## HCOOH on N(CH3)2-precovered Mo(321) (3.6 N(CH3)2/nm²), surface cell area 1.11 nm²
rev-vdW-DF2 results
shortest bond from adsorbate O to surface Mo: 2.16 Å
shortest bond from adsorbate C to surface Mo: 2.21 Å
longest O-C bond length within the adsorbate: 1.52 Å
C-H bond length within the adsorbate: 1.11 Å
O-H bond length within the adsorbate: 0.99 Å